Simulation summary

Calculations on Co₂NiAl₃ (space group Cmcm) with r²SCAN (remark: the magnetic order is undecided) yield a site magnetic moment (max.) of 0.90 μB, a Js of 0.26 T, an absolute spin polarisation at the Fermi level of 39 % and an energy by which FM order is favored over the best competing order of 2 meV per magnetic atom.

With r²SCAN, we obtain for RaNiSi (space group Pnma) an average volume per atom of 26.2 Å³ per atom.